{"formula": "V3CN2", "sg": "P-3m1", "case": "(10-10) surface, 5.1 Å film", "xc": "DFT (PBE)", "DOS near EF (about ±0.2 eV) [states/eV per atom]": 0.593}
{"formula": "Mo3ReS8", "sg": "Pmm2, no. 25", "case": "Cr substitutional on Mo (site 3 of 3), 1/6 substitution", "xc": "MACE-MPA-0 (machine-learned potential)", "remark": "doubtful: it includes the strain energy of another functional's geometry", "substitutional energy [eV]": 1.47}